Computed values

| compound | case | theory | magnetization M [μB per atom] |
|---|---|---|---|
| VOBr | sheet | r2SCAN | 0.7 |